First-principles data

| crystal | space group | functional | remark | result |
|---|---|---|---|---|
| trigonal CdHg3Zn2Te6 | P3m1 | r²SCAN | - | lowest Γ-point phonon frequency excluding acoustic modes (imaginary reported as negative) 15.60 1/cm; average lattice thermal conductivity at 300 K 1.115 W/m-K; in-plane (⊥ c) lattice thermal conductivity at 300 K 1.302 W/m-K; isotopically pure lattice thermal conductivity κ_pure at 300 K, averaged over x, y and z 1.122 W/m-K |
| orthorhombic Rb2PdF3I | Amm2 | r²SCAN | doubtful | directionally averaged hole effective mass (harmonic mean) 0.962 m_0 |
| rhombohedral GeAs2Te4 | R-3m | r2SCAN+rVV10 | - | V/N 27.7 Å^3/atom |
| Ba3La | Fm-3m | AM05 | - | enthalpy of formation 0.17 eV/atom |
| ZrRu2Zn | P4/mmm | r2SCAN+SOC | - | V/N 15.2 Å^3/atom |
| cubic In2MnZnF6 | Fm-3m | HSE | - | maximum local spin moment 4.483 Bohr magnetons |
| rhombohedral La2NiAg | R3m | PET-OMat-S (machine-learned potential) | - | arithmetic mean of the Voigt and Reuss shear moduli 10.57 GPa; Hill-averaged Young's modulus 29.35 GPa; single-crystal elastic constant C11 50.74 GPa; single-crystal elastic constant C12 40.01 GPa; single-crystal elastic constant C13 38.24 GPa; single-crystal elastic constant C33 63.48 GPa |
| orthorhombic Ca3CdO4 | Pmmm | GGA-PBEsol | - | calculated minimum direct band gap 2.668 eV |